DFT results

optB86b-vdW predicts that Y2Cu2In intermetallic (Immm) (in the Y2Ir2In lattice) has an electronic density of states near the Fermi level (within about 0.2 eV) of 0.802 states/eV per atom.
optB86b-vdW predicts that PbGe3 (R3m) (on the lattice of SnGe3) has an electronic density of states near the Fermi level (within about 0.2 eV) of 0.134 states/eV per atom.
HSE06 predicts that Sc3Zn2Ga intermetallic (P-3m1) (-1.6% (0001) biaxial strain) has an electronic density of states near the Fermi level (within about 0.2 eV) of 0.493 states/eV per atom, a strain-induced change in total energy of 6.323 meV/atom and a mean in-plane stress (negative in compression) of -3.614 GPa.
r²SCAN+D3(BJ) predicts that VZrPtS6 (vanadium zirconium platinum sulfide) (P3m1) has an electronic density of states near the Fermi level (within about 0.2 eV) of 0.277 states/eV per atom, a spin polarization near the Fermi level of 75.71 % and a largest atomic spin magnetic moment of 1.338 μB.
r²SCAN gives SrMg2InSn intermetallic (I4mm) (under +1.8% shear between [110] and [001]) an electronic density of states near the Fermi level (within about 0.2 eV) of 0.234 states/eV per atom, a strain-induced change in total energy of 0.972 meV/atom and a shear stress of 0.617 GPa.
HSE12 gives ZrCu2Hg intermetallic (Fm-3m) (in the ZrCu2Zn lattice) an electronic density of states near the Fermi level (within about 0.2 eV) of 0.225 states/eV per atom and a mean Fermi velocity ⟨vF⟩ of 7.481 10⁵ m/s.
optB88-vdW gives BaPd2Sn2 (C2/m) (+1.6% uniaxial strain along [100]) an electronic density of states near the Fermi level (within about 0.2 eV) of 0.540 states/eV per atom.
PBEsol+SOC predicts that Hf2Pd3Ag intermetallic (P4mm) (+0.5% [001] uniaxial strain) has an electronic density of states near the Fermi level (within about 0.2 eV) of 0.377 states/eV per atom.
PBEsol gives ZrNbN2 (P4/mmm) (+1.12% shear strain between [110] and [001]) an electronic density of states near the Fermi level (within about 0.2 eV) of 0.437 states/eV per atom, a mean Fermi velocity ⟨vF⟩ of 8.500 10⁵ m/s, a strain-induced change in total energy of 0.407 meV/atom and a shear stress of 1.137 GPa.
r²SCAN predicts that Zr2PdAl3 intermetallic (R-3m) (+3% [1-100] uniaxial strain) has an electronic density of states near the Fermi level (within about 0.2 eV) of 0.871 states/eV per atom, a strain-induced change in total energy of 9.844 meV/atom and a tension-positive uniaxial stress of 5.921 GPa.
LDA gives Pd3Zn intermetallic (Pm-3m) an electronic density of states near the Fermi level (within about 0.2 eV) of 0.987 states/eV per atom and a mean Fermi velocity ⟨vF⟩ of 3.732 10⁵ m/s.
PBEsol gives NbPd (P4/mmm) an electronic density of states near the Fermi level (within about 0.2 eV) of 0.752 states/eV per atom and a mean Fermi velocity ⟨vF⟩ of 5.433 10⁵ m/s.
r²SCAN+D3(BJ) predicts that CSiTa2 (R-3m) (in the Ta2GaC lattice) has an electronic density of states near the Fermi level (within about 0.2 eV) of 0.644 states/eV per atom and a mean Fermi velocity ⟨vF⟩ of 5.237 10⁵ m/s.
LDA predicts that CrGa2S4 (chromium gallium sulfide) (P-3m1) (+0.75% (0001) biaxial strain) has an electronic density of states near the Fermi level (within about 0.2 eV) of 0.600 states/eV per atom, a spin polarization near the Fermi level of 52.49 % and a largest atomic spin magnetic moment of 2.912 μB.
vdW-DF-C09 gives CaLaAuCu (F-43m) an electronic density of states near the Fermi level (within about 0.2 eV) of 0.657 states/eV per atom and a mean Fermi velocity ⟨vF⟩ of 4.632 10⁵ m/s.
HLE17 predicts that Ti4GaPb intermetallic (P-6m2) has an electronic density of states near the Fermi level (within about 0.2 eV) of 1.058 states/eV per atom.